Computed values

formula & space group & functional & volume [Å³ per atom] \\
\hline
chalcopyrite CdSiAs2 & I-42d & PBE+D3(BJ) & 23.8 \\